DFT results

Calculations on [Au(C<sub>2</sub>O<sub>4</sub>)(H<sub>2</sub>O)]- (solvent: water) (linear, singlet, ligand bound by 1 carboxyl O; ligand, in any protonation state: oxalate) with ωB97M-V/SMD//B3LYP-D4 with no outer waters yield an Au–O(carboxyl) Wiberg bond index of 0.40 and a Wiberg bond index between gold and the aqua ligand of 0.28.